* Ta5W2 (space group R-3m): DFT-PBEsol lowest optical phonon at the zone centre (negative if imaginary) 110.0 cm⁻¹, resistivity from phonons at 300 K (in the basal plane) 11.44 μΩ cm, resistivity from phonons at 300 K (along c) 13.24 μΩ cm, electron-phonon coupling constant λ 0.558, electrons' mean free path at 300 K 6.166 nm